Calculated properties

When dibarium nitride (Ba$_2$N) in #166 is calculated with HSE06, the density of states within about 0.2 eV of the Fermi energy is 0.373 states/eV per atom and the mean Fermi speed is 4.238 10⁵ m/s.
We ran PBEsol on TaWMo$_3$ in #8 and found that its density of states within about 0.2 eV of the Fermi energy is 0.469 states/eV per atom.
When a (100)-oriented Pd$_2$PtGe$_2$ surface in #36 (5.7 Å thin film) is calculated with HSEsol (remark: doubtful), the density of states within about 0.2 eV of the Fermi energy is 0.393 states/eV per atom.
When a (100)-oriented Ta$_4$CoSi surface in #97 (9.2 Å thin film) is calculated with HSE06, the density of states within about 0.2 eV of the Fermi energy is 0.524 states/eV per atom.
When a (110)-oriented Y$_3$ScAl$_4$ surface in #123 (12.4 Å thin film) is calculated with PBEsol, the density of states within about 0.2 eV of the Fermi energy is 0.555 states/eV per atom.
We ran r²SCAN on a (100)-oriented Co$_4$PtNi$_8$ surface in #12 (7.8 Å thin film) and found that its density of states within about 0.2 eV of the Fermi energy is 0.938 states/eV per atom, its DOS spin polarization near E$_F$ is -72.40 % and its highest spin magnetic moment among all atomic sites is 2.175 μB.
We ran r²SCAN+SOC on a (110)-oriented HfZr$_4$Zn$_5$ surface in #123 (9.3 Å thin film) and found that its density of states within about 0.2 eV of the Fermi energy is 0.745 states/eV per atom.
We ran r²SCAN+D3(BJ)-ATM+SOC on a (10-11)-oriented Sc$_2$Hf$_3$N$_4$ surface in #164 (10.8 Å thin film) and found that its density of states within about 0.2 eV of the Fermi energy is 0.317 states/eV per atom.
When a (100)-oriented ScCoNiGe$_2$ surface in #119 (7.6 Å thin film) is calculated with PBEsol, the density of states within about 0.2 eV of the Fermi energy is 0.608 states/eV per atom and the highest spin magnetic moment among all atomic sites is 0.000 μB.
We ran vdW-DF on Sc$_2$Fe$_2$CSn$_2$ in #12 and found that its density of states within about 0.2 eV of the Fermi energy is 0.612 states/eV per atom, its DOS spin polarization near E$_F$ is 1.77 % and its highest spin magnetic moment among all atomic sites is 2.278 μB.
When a (010)-oriented CoNiB surface in #43 (6.9 Å thin film) is calculated with r²SCAN, the density of states within about 0.2 eV of the Fermi energy is 0.882 states/eV per atom.
When a (100)-oriented TaNb$_2$W$_8$ surface in #12 (7.8 Å thin film) is calculated with HSEsol, the density of states within about 0.2 eV of the Fermi energy is 0.681 states/eV per atom.
We ran r²SCAN on In4SnTe5 in I4/mmm and found that its density of states within about 0.2 eV of the Fermi energy is 0.482 states/eV per atom.
When a (110)-oriented TaMn$_4$Al$_3$ surface in #123 (4.2 Å thin film) is calculated with r²SCAN (remark: doubtful), the density of states within about 0.2 eV of the Fermi energy is 0.772 states/eV per atom and the DOS spin polarization near E$_F$ is -20.82 %.
We ran LDA on a (11-20)-oriented Ti$_4$AlSnC$_2$ surface in #187 (7.7 Å thin film) and found that its density of states within about 0.2 eV of the Fermi energy is 0.670 states/eV per atom.
We ran PBEsol+D3 on a (110)-oriented AgSn$_4$Se$_5$ surface in #87 (13.0 Å thin film) and found that its density of states within about 0.2 eV of the Fermi energy is 0.355 states/eV per atom.
When CaMgLa$_2$ in #123 is calculated with PBEsol, the density of states within about 0.2 eV of the Fermi energy is 1.036 states/eV per atom, the mean Fermi speed is 2.680 10⁵ m/s, the G$_{Hill}$ is 15.05 GPa, the VRH Young's modulus is 38.17 GPa, the elastic stiffness coefficient c$_{11}$ is 42.37 GPa and the elastic stiffness coefficient c$_{12}$ is 23.51 GPa.
When the (100) surface of NbWMo2 in Immm (9.5 Å film) is calculated with r²SCAN+rVV10, the density of states within about 0.2 eV of the Fermi energy is 0.886 states/eV per atom.
When a (10-10)-oriented Fe$_7$GaAl$_4$ surface in #164 (10.5 Å thin film) is calculated with LDA, the density of states within about 0.2 eV of the Fermi energy is 0.886 states/eV per atom, the DOS spin polarization near E$_F$ is -45.13 % and the highest spin magnetic moment among all atomic sites is 2.470 μB.
When the (100) surface of ScB4 in P4/mbm (10.4 Å film) is calculated with HSE06, the density of states within about 0.2 eV of the Fermi energy is 0.172 states/eV per atom.
We ran r²SCAN-L on TiNbRu3Al in Amm2 and found that its density of states within about 0.2 eV of the Fermi energy is 0.197 states/eV per atom.
When a (11-20)-oriented La$_2$Rh surface in #166 (10.6 Å thin film) is calculated with HSE06, the density of states within about 0.2 eV of the Fermi energy is 0.739 states/eV per atom.
When TiPdNiGa in F-43m is calculated with MVS, the density of states within about 0.2 eV of the Fermi energy is 0.792 states/eV per atom and the mean Fermi speed is 2.841 10⁵ m/s.
When a (10-10)-oriented La$_2$Pd$_3$Zn$_6$ surface in #189 (13.2 Å thin film) is calculated with HSE06 (remark: doubtful), the density of states within about 0.2 eV of the Fermi energy is 0.399 states/eV per atom.
When a (010)-oriented Zr$_2$S$_3$ surface in #12 (10.7 Å thin film) is calculated with LDA, the density of states within about 0.2 eV of the Fermi energy is 0.482 states/eV per atom.
We ran HSE06 on a (100)-oriented FeNi$_5$Ga$_2$ surface in #139 (7.3 Å thin film) and found that its density of states within about 0.2 eV of the Fermi energy is 0.292 states/eV per atom, its DOS spin polarization near E$_F$ is 19.42 % and its highest spin magnetic moment among all atomic sites is 3.462 μB.
When a (010)-oriented TiNbMoCo surface in #44 (8.5 Å thin film) is calculated with PBEsol, the density of states within about 0.2 eV of the Fermi energy is 1.147 states/eV per atom.
We ran PBEsol on a (001)-oriented Co$_8$Cu surface in #139 (5.2 Å thin film) and found that its density of states within about 0.2 eV of the Fermi energy is 1.325 states/eV per atom and its highest spin magnetic moment among all atomic sites is 1.876 μB.
We ran r²SCAN+SOC on a (010)-oriented PtPd$_5$ surface in #12 (12.4 Å thin film) and found that its density of states within about 0.2 eV of the Fermi energy is 1.957 states/eV per atom.
We ran MS-B86bl on quaternary Heusler MnRhCoSn and found that its density of states within about 0.2 eV of the Fermi energy is 0.293 states/eV per atom, its mean Fermi speed is 6.391 10⁵ m/s, its DOS spin polarization near E$_F$ is 63.22 % and its highest spin magnetic moment among all atomic sites is 3.604 μB.
When a (101)-oriented Ti$_3$Rh$_2$Pd surface in #123 (11.2 Å thin film) is calculated with HSE06, the density of states within about 0.2 eV of the Fermi energy is 0.486 states/eV per atom.
When a (100)-oriented CaPt$_3$Si surface in #107 (6.0 Å thin film) is calculated with HSE03, the density of states within about 0.2 eV of the Fermi energy is 0.263 states/eV per atom.